Simulation summary

| Crystal | Space group | Case | Method | Closest F-Hf contact [angstrom] | Closest F-C contact [angstrom] | F–vacancy distance (vacancy on the nearest ideal C site) [angstrom] | Shortest F–V_Hf distance [angstrom] |
|---|---|---|---|---|---|---|---|
| HfC | Fm-3m | F trapped at a vacancy of Hf, F next to 5 Hf and 1 C, host C displaced off the lattice sites | r2SCAN | 2.31 | 2.76 | 0.13 | 2.4 |